DFT results

| Crystal | Space group | System | Theory | Remark | Result |
|---|---|---|---|---|---|
| Hf(NEtMe)4 adsorbed on Si(111), with one CH3 on each top Si atom | - | coverage 0.65 per nm², intact | r²SCAN+rVV10 | not checked against measurements | adsorption energy E_ads (negative = exothermic) -0.65 eV |
| conversion of adsorbed CH3C(O)O and adsorbed oxygen into adsorbed CH2C(O)O and adsorbed OH on Ru(0001) | - | - | r²SCAN+rVV10//rev-vdW-DF2 | the same calculation in rev-vdW-DF2 missed its lab check; the barrier may be too low, as DFT didn't follow the whole path | ΔE‡ from the separately adsorbed reactants 2.03 eV |
| rhodium aluminide | No. 221 | (100) slab, outer planes as cut: Al/Rh/Al/Rh at depths of 0.0/1.5/3.0/4.5 Å | r²SCAN+rVV10//rev-vdW-DF2 | not checked against measurements | γ_surf (at mid-range chemical potentials) 3.08 J m⁻² |
| substitutional nitrogen impurity (N_O) in amorphous In-Ga-Zn-O of composition In:Ga:Zn = 3:1:1 | - | at an O site originally bonded to Zn at 1.96 Å, Zn at 2.06 Å, In at 2.08 Å, Zn at 2.14 Å | r2SCAN meta-GGA | a learned potential made the glass; not checked against measurements, and a related check on crystals missed; the RPA puts such levels lower in energy; one site in one model; in a larger cell the conduction band may take its electrons | E_CBM - E(-1/+1) 0.15 eV |
| overlayer of Al2O3 on (001)-oriented GaAs terminated by gallium atoms | - | O atom (bonded to 3 Al at 1.81 to 1.90 Å; 5.2 Å into the amorphous Al2O3 from the interface) in a stack | r²SCAN ΔSCF on HSE06 geometries | atoms' shifts narrowly missed their lab check; one small model of the interface | O 1s XPS peak shift towards higher binding energy from the average position inside the amorphous Al2O3 -0.51 eV |
| gas-phase reaction Hf(MeCp)I3 → Hf(MeCp)I2 + I | - | - | a collision-limit estimate on CCSD(T)//PBE0-D3(BJ) | not checked against measurements | upper limit of log10 k∞ (k∞ in s⁻¹) at 200 °C -20.5; upper limit of log10 k∞ (k∞ in s⁻¹) at 300 °C -13.9; upper limit of log10 k∞ (k∞ in s⁻¹) at 400 °C -9.2 |
| bare Cu(100) following bromine adsorption, 3.9 × 10¹⁴ cm⁻² Br added | - | 1.01 nm² cell | r²SCAN+rVV10 | this method missed its lab check on level shifts | WF 4.78 eV; work function change upon surface modification 0.18 eV |
| non-crystalline InGaZnO4 | - | In atom (bonded to 6 O; 3.33 Å from the defect) at an O vacancy holding one H (charge +1; as H on metal; the missing O was bonded to 2 In and 1 Ga; nearest metals Ga at 1.9 Å, In at 2.1 Å, In at 2.7 Å, In at 3.5 Å and In at 3.6 Å) | r2SCAN meta-GGA | not checked against measurements; a learned potential made the glass; without the cell's charged background, about 0.2 eV higher per unit of positive charge; with the core hole its sign may differ | In 1s XPS binding energy shift (initial-state approximation) referenced to the mean of all In sites in the defect-free film 0.21 eV; ΔE_B(In 1s, initial state) with respect to the same site in the defect-free cell -0.02 eV |
| gas-phase dissociative ionization e⁻ + GaCl3(PMe3) → GaCl3 + PMe3⁺ + 2 e⁻ | - | - | PBE0-D3(BJ)//ωB97X-D3(BJ) | not checked against measurements | thermochemical onset at 0 K 9.23 eV |
| α-cristobalite SiO2(101) with 4.9 single silanols per nm² | - | band of the symmetric Si-H stretch of SiH2 bonded to I and O (one mode per cell) at the reacting site before the step O-SiH2I* + H2O → O-SiH2(OH)* + HI (earlier: SiH2I2 binds at O-H and loses I as HI), 1.6 nm² cell | GGA-PBEsol | such values missed their lab check in r2SCAN+rVV10 | wave number (harmonic) 2186 cm^-1 |
| amorphous HfO2 film surface with an areal OH density of 6.7/nm² | - | inhibitor layer of benzotriazole (bound by benzotriazole + OH* → C6H4N3* + H2O), 1.19 nm² cell | r²SCAN+rVV10 | this method missed its lab check on layers' densities and losses; one patch of a glass that a learned potential made | saturated surface coverage, with filling stopped when sites run out or the energy gain per further molecule is more than 0.5 eV below that of the first 4.2 molecules per nm² |
| (110) slab in vacuum with 5 cation layers cleaved from bulk rock-salt MgO (space group Fm-3m) | - | bare | r²SCAN+rVV10 | not checked against measurements | ⟨M–O⟩ bond length of 4-coordinated surface O atoms 2.06 Å; mean net Bader charge of surface O coordinated to 4 metal atoms -1.64 e |